Simulation summary

In the lab, unstrained O4SiZn2 (willemite, R-3) shows a band gap of 5.4 eV. HSE06@PBE predicts that O₄SiZn₂ phase II ((001) plane strained biaxially by +1.5%) has a calculated band gap of 4.6 eV.